DFT results

With PBE0-D3(BJ), we obtain for the gas-phase reaction SeClI → SeCl + I a Se-I distance to the leaving ligand in the reactant of 2.492 Å, a total Wiberg-Mayer bond order to the leaving ligand of 1.02, a relaxed force constant of the bond that breaks of 187 N/m, a Bader charge on the leaving ligand in the reactant of 0.00 e and an electronic dissociation energy to unrelaxed fragments of 205 kJ/mol.
With PBE0-D3(BJ), we obtain for the gas-phase reaction SeI2 → SeI + I a Se-I distance to the leaving ligand in the reactant of 2.501 Å, a total Wiberg-Mayer bond order to the leaving ligand of 1.00, a relaxed force constant of the bond that breaks of 180 N/m, a Bader charge on the leaving ligand in the reactant of -0.01 e and an electronic dissociation energy to unrelaxed fragments of 199 kJ/mol.